Computed values

- cubic indium oxide, substitutional Mo on the In site, 6-fold O-coordinated In site, mean distance 2.19 Å, total magnetic moment 0 μB for q = +3 and 1 μB for q = +2: HISS (remark: the host also self-traps holes; such values missed their lab check) vertical emission energy if radiative (hole capture at charge +2) 0.81 eV, vertical photoionization energy (hole release from charge +3) 2.85 eV
- β-gallium oxide [No. 12], substitutional N on the O site, at the O site with 3 Ga neighbors (average distance 1.87 Å), spin moment 1 μB in the 0 charge state and 0 μB in the -1 charge state, with the -1 charge state in a metastable structure: HSE06 hybrid DFT (remark: the host also self-traps holes; such energies were too low in their lab check) vertical emission energy if radiative (hole capture at charge -1) 1.88 eV, vertical photoionization energy (hole release from charge 0) 4.08 eV
- wurtzite gallium nitride [No. 186], Si–vacancy complex (Si_{Ga}–V_{N}), net magnetization 1 μB (q = +3), 0 μB (q = +2), metastable geometry for q = +2: DD-r2SCAN (remark: one charge is never the lowest (negative U); the pair isn't bound at some charges; such values missed their lab check) vertical emission energy if radiative (electron capture at charge +3) 1.97 eV, vertical photoionization energy (hole release from charge +3) 1.72 eV
- monoclinic HfO2 [P21/c], Re on Hf's site, net spin 3 μB at charge -2 and 2 μB at charge -3, in a metastable form at charge -3: HSE06 hybrid DFT (remark: one charge is never the lowest (negative U); the spin is unsure; the host also self-traps holes; such energies were too low in their lab check) vertical emission energy if radiative (hole capture at charge -3) 4.54 eV
- 4H-SiC [P63mc], interstitial Mo, net spin 3 μB at charge +3 and 2 μB at charge +2: HISS (remark: the spin is unsure; such values missed their lab check) vertical emission energy if radiative (electron capture at charge +3) 2.69 eV, vertical photoionization energy (electron release from charge +2) 3.44 eV, vertical emission energy if radiative (hole capture at charge +2) 0.24 eV, vertical photoionization energy (hole release from charge +3) 0.99 eV
- sapphire (alumina), substitutional S on the O site, net magnetization 1 μB (q = +3), 0 μB (q = +2), metastable geometry for q = +2: DD-r2SCAN (remark: it has rearranged away from the named sites; one charge is never the lowest (negative U); such values missed their lab check) vertical emission energy if radiative (electron capture at charge +3) 4.40 eV, vertical photoionization energy (electron release from charge +2) 9.34 eV, vertical emission energy if radiative (hole capture at charge +2) 0.81 eV, vertical photoionization energy (hole release from charge +3) 5.75 eV
- zinc-blende SiGe, substitutional Nb on the Si site, ordered alloy, total magnetic moment 0 μB for q = +1 and 1 μB for q = 0: HISS (remark: one charge would lose its carrier to a band; such values missed their lab check) vertical emission energy if radiative (electron capture at charge +1) 0.79 eV, vertical photoionization energy (hole release from charge +1) 0.57 eV
- disilicon dinitride oxide [No. 36], Si monovacancy, total magnetic moment 1 μB for q = +1 and 0 μB for q = 0: DD-r2SCAN (remark: such values missed their lab check) vertical emission energy if radiative (electron capture at charge +1) 4.67 eV, vertical photoionization energy (electron release from charge 0) 6.98 eV, vertical emission energy if radiative (hole capture at charge 0) 1.06 eV, vertical photoionization energy (hole release from charge +1) 3.38 eV